First-principles data

silicon carbide (space group P63mc, No. 186), Cr_Si at the C core of the vacancy-type Frank partial, 4H polytype, Burgers vector 1/4[0001], line along ⟨11-20⟩, fault plane (0001), lowest core structure found, one defect per 12.3 Å of line by DFT-r2SCAN → distance from Cr to its nearest atom (in the bulk, charge 0) 1.95 Å, Löwdin charge of Cr (in the bulk, charge 0) 1.12 e, Hirshfeld moment of Cr (in the bulk, charge 0) 1.94 μB, relaxation volume (in the bulk, charge 0) 3.0 Å³